Q: What does HSE06 hybrid DFT give for C15H13BrO4 (P-1)?
A: The calculated energy gap is 4.9 eV.